{"formula": "amorphous phase of In-Ga-Zn-O with 3:2:1 cation stoichiometry", "case": "O atom (bonded to 2 In and 1 Ga; 2.76 Å from the defect) at an O vacancy (charge +2; the missing O was bonded to 4 In; nearest metals In at 2.4 Å, In at 2.4 Å, In at 2.6 Å, In at 2.7 Å and Ga at 3.3 Å)", "xc": "r2SCAN", "remark": "not checked against measurements; a learned potential made the glass; includes a lasting rearrangement of the glass; without the cell's charged background, about 0.2 eV higher per unit of positive charge; with the core hole its sign may differ", "ΔEB(O 1s, initial state) with respect to the pristine-film O average [eV]": 0.27, "initial-state O 1s core-level binding energy shift relative to the same atom in the defect-free structure [eV]": 0.19}
{"formula": "beta-Si3N4", "case": "substitutional Al impurity at the Si site neighboring a substitutional Hf impurity at the Si site (AlSi–HfSi), charge 0, spin 1/2, about Cs symmetry, nucleus: Si with 4 N at 1.73 to 1.75 Å, 3.26 Å from the atom with the most spin, mean of 2 alike", "xc": "r2SCAN on HSE06 geometries", "N↑ − N↓ in the atom's Voronoi cell [electrons]": 0.000}
{"formula": "fluorinated (-111) facet of m-ZrO2 carrying 18.0 F per square nanometre", "case": "reaction Zr* + F* + HI(g) → ZrI* + HF(g) at a top Zr atom (originally bonded to 6 F; already out on the surface, 6.4 Å from its lattice site), 1.33 nm² supercell with the surface rebuilt", "xc": "rev-vdW-DF2//r2SCAN+rVV10", "remark": "not checked against measurements; the surface has many rebuilt forms, and lower ones may exist; the surface is metastable, as it has a lower form", "reaction energy of the ligand's uptake [eV]": 0.40}
{"formula": "TaF5 adsorbed on Si-terminated TaSi2(10-12) precovered with 6.5 I per nm²", "case": "periodic surface cell of 1.53 square nanometres", "xc": "r2SCAN+rVV10//rev-vdW-DF2", "remark": "the same calculation in rev-vdW-DF2 missed its lab check on clean surfaces; the surface itself rearranges; an adsorbed state may be short-lived; the search may have missed a lower arrangement of the layer", "adsorbate binding energy (negative = attractive) [eV]": -0.66}